PBEsol with a finer k-mesh on r2SCAN+rVV10 geometries predicts that a zero-bias MIM junction of FE Hf₀.₅Zr₀.₅O₂(001) (Pca2_1) with Mo(110) on both sides (8 cation planes thick, ordered alloy, bcc Mo strained to fit the film, abrupt single-domain model, polarization counted from cubic fluorite, with Zr in place of all the outermost cations at its top interface, at the bottom electrode) (remark: the same calculation in r2SCAN+rVV10 missed its lab check; includes any change in the interface's bonding) has a change in the electron barrier on polarization switching (pointing away from the electrode minus toward it) of 0.13 eV. TASK on r2SCAN+rVV10 geometries gives a short-circuited TiN(111)/Hf₀.₅Zr₀.₅O₂(001)/TiN(111) capacitor with a polar Pca2_1 film and Ti-terminated electrodes (8 cation planes thick, ordered alloy, rock-salt TiN strained to fit the film, abrupt single-domain model, polarization counted from cubic fluorite, with 1/2 O added and 1/2 H added for each outermost cation at its top interface, at the bottom electrode) (remark: the same calculation in r2SCAN+rVV10 missed its lab check; includes any change in the interface's bonding) a change in the electron barrier on polarization switching (pointing away from the electrode minus toward it) of 0.75 eV.